Computed values

Zn substituting for Ag in Sc4Ag2CuAl (space group R-3m) (1 in 8) was studied in MACE-MPA-0 (machine-learned potential), where its substitution energy equals -0.24 eV.

Within PBEsol, tungsten incorporated on the chromium sublattice in Hf2TiCrN4 (space group I-4m2, tetragonal) (1 in 4) is found to have a substitution energy of 0.78 eV.